DFT results

orthorhombic Pd3Pt4Cu (Fmmm) / PBEsol / cell volume per atom 14.4 A^3/atom
monoclinic Al8Pt4RhIr (P2/m) / r2SCAN+SOC / cell volume per atom 15.1 A^3/atom
tetragonal AuNb2 (I4/mcm) / PBEsol / cell volume per atom 18.0 A^3/atom
rhombohedral Al2Ga4P3Sb2As (R3) / PBEsol / cell volume per atom 23.2 A^3/atom